First-principles data

| Compound | Symmetry | Method | Minimum atomic pair distance r_min [Å] |
|---|---|---|---|
| Al3PAsSb | Cm | PBEsol | 2.374 |
| NiFe | C2/m | PBEsol | 2.425 |
| Ti2GeSi3 | P2/c | PBEsol | 2.538 |
| CaMgH4 | P21/m | PBE | 1.907 |
| NaAg4Br5 | C2/m | PBE | 2.890 |
| thortveitite-type Cd2V2O7 | - | PBE | 1.709 |
| CoCu2 | C2/m | PBEsol | 2.374 |
| Te8Se | C2 | PBEsol | 2.689 |
| monoclinic Cr3S4 | - | PBE | 2.361 |
| In3AuSn | Cm | PBEsol | 2.933 |
| Ta2NbAl9 | C2/m | LDA | 2.681 |
| TaMoGe2Si2 | C2/m | PBEsol | 2.679 |
| PtPdTe4 | C2/m | PBEsol | 2.685 |
| Al4GeO8 | C2/m | PBEsol | 1.758 |
| thortveitite-type In2Ge2O7 | C2/m | PBEsol | 1.736 |
| ZrHfO4 | P21/m | PBEsol | 2.052 |
| θ-Al2O3 | C2/m | PBEsol | 1.762 |
| PtCu2Al2 | C2/m | PBE | 2.536 |
| TiW2 | C2/m | PBE | 2.703 |
| thortveitite-type Mg2As2O7 | C2/m | PBE | 1.707 |
| SnGeSb2Te5 | Cm | r2SCAN | 2.760 |
| CoAl | C2/m | PBEsol | 2.449 |
| CoCu4 | C2/m | PBEsol | 2.472 |
| PtNi4 | C2/m | PBEsol | 2.436 |